First-principles data

[HSE06] bixbyite In2O3 in Ia-3, Ti on In's site next to interstitial O, charge +2, spin 1/2, on the In site with 6 O at a mean 2.19 Å, about C1 symmetry, nucleus: In with 6 O at 2.13 to 2.24 Å, 4.94 Å from the atom with the most spin (remark: the isotropic part lacks core polarization): A(¹¹⁵In) principal value (smallest in magnitude) = -4.47 MHz, principal ¹¹⁵In hyperfine coupling constant of intermediate magnitude = -5.77 MHz, A(¹¹⁵In) principal value (largest in magnitude) = -5.89 MHz
[HSE06] gallium nitride, Vac_N–In_Ga, charge +2, spin 1/2, about Cs symmetry, nucleus: In with 3 N at 2.10 to 2.11 Å, part of the defect and with the most spin (remark: the isotropic part lacks core polarization): A(¹¹⁵In) principal value (smallest in magnitude) = 616 MHz, principal ¹¹⁵In hyperfine coupling constant of intermediate magnitude = 617 MHz, A(¹¹⁵In) principal value (largest in magnitude) = 903 MHz
[HSE06] zinc-blende InP in F-43m, Ge on P's site, charge 0, spin 1/2, about C1 symmetry, nucleus: In with 3 P at 2.56 to 2.57 Å and 1 Ge at 2.57 Å, 2.57 Å from the atom with the most spin (remark: sensitive to the k-mesh; the isotropic part lacks core polarization): A(¹¹⁵In) principal value (smallest in magnitude) = -97.7 MHz, principal ¹¹⁵In hyperfine coupling constant of intermediate magnitude = -98.9 MHz, A(¹¹⁵In) principal value (largest in magnitude) = -103 MHz